Ni3Ru4(001) [C2/m] (7.6-Å-thick slab) was studied in PBEsol, where its work function φ equals 4.9 eV.
Co4IrRu2(11-20) [R3m] (6.5-Å-thick slab) was studied in vdW-DF-C09, where its work function φ equals 4.4 eV.
InMgSc2(110) [Pmmm] (5.2-Å-thick slab) was studied in HSE06, where its work function φ equals 3.7 eV.
MnPd8(110) [I4/mmm] (11.6-Å-thick slab) was studied in WC, where its work function φ equals 5.1 eV.